Compound & System & Method & Result \\
\hline
pre-reactive complex for the protonolysis reaction RhCl(CO)2 + CH3OH → Rh(CH3O)(CO)2 + HCl in the gas phase & calculated as a singlet & ωB97X-D3(BJ) & H-Cl distance (bond that the reaction forms) 2.30 Å; H-Cl Mayer bond order (bond that the reaction forms) 0.09 \\
bimolecular gas-phase addition step HCl + MoO2I2 → MoO(OH)ClI2 & - & ωB97X-D3(BJ) & H-Cl distance (broken bond, in the product) 3.75 Å; H-Cl Mayer bond order (broken bond, in the product) 0.00; Mo-Cl distance (new bond in the product) 2.25 Å; Mo-Cl Mayer bond order (new bond in the product) 1.05; H-O distance (new bond in the product) 0.97 Å; H-O Mayer bond order (new bond in the product) 0.93 \\
reactant complex of the gas-phase protolysis WOCl4 + (CH3)3CNH2 → WO((CH3)3CNH)Cl3 + HCl & calculated as a singlet & ωB97X-D3(BJ) & H-Cl distance (bond that the reaction forms) 2.78 Å; H-Cl Mayer bond order (bond that the reaction forms) 0.00 \\
HfCl4 + CH3OH → Hf(CH3O)Cl3 + HCl protolysis transition state in the gas phase & S = 0 pathway & ωB97X-D3(BJ) & H-Cl distance (forming bond) 1.40 Å; H-Cl Mayer bond order (forming bond) 0.72 \\
pre-reactive complex for the protonolysis reaction RhCl3 + HCOOH → Rh(HCOO)Cl2 + HCl in the gas phase & calculated as a singlet & ωB97X-D3(BJ) & H-Cl distance (bond that the reaction forms) 2.11 Å; H-Cl Mayer bond order (bond that the reaction forms) 0.14 \\
MoCl5 + SiHCl3 → Mo(SiCl3)Cl4 + HCl silylation transition state in the gas phase & on the S = 1/2 spin surface & ωB97X-D3(BJ) & H-Cl distance (forming bond) 1.58 Å; H-Cl Mayer bond order (forming bond) 0.36 \\
reactant complex (RC) for WCl5 + HN(CH3)2 → W(N(CH3)2)Cl4 + HCl (protolysis, gas phase) & doublet state & ωB97X-D3(BJ) & H-Cl distance (bond that the reaction forms) 2.56 Å; H-Cl Mayer bond order (bond that the reaction forms) 0.00 \\
SiCl4 + H2O2 → SiCl3OOH + HCl protolysis transition state in the gas phase & S = 0 pathway & ωB97X-D3(BJ) & H-Cl distance (forming bond) 1.62 Å; H-Cl Mayer bond order (forming bond) 0.44 \\